Simulation summary

regular Si-Si bond near the SiO$_{2}$/Si$_{0.5}$Ge$_{0.5}$(001) interface with Si$_{0.5}$Ge$_{0.5}$ strained to Si, within Si$_{0.5}$Ge$_{0.5}$, 1.6 Å from interface no. 1; TASK (remark: one site in one model; shallow levels aren't counted); stable charge state for E$_{F}$ from E$_{V}$ to E$_{C}$ in Si$_{0.5}$Ge$_{0.5}$ 0.00 e
Si dangling bond (backed by one Ge, one O and one Si) with P in place of the Si near the interface of HfO2/SiO2 on Si0.5Ge0.5(001) strained to Si, 0.4 Å into Si$_{0.5}$Ge$_{0.5}$ from interface 4, bottom Si$_{0.5}$Ge$_{0.5}$ (001) face / SiO$_{2}$; HISS (remark: one site in one model; shallow levels aren't counted); stable charge state for E$_{F}$ from E$_{V}$ to E$_{C}$ in Si$_{0.5}$Ge$_{0.5}$ 0.00 e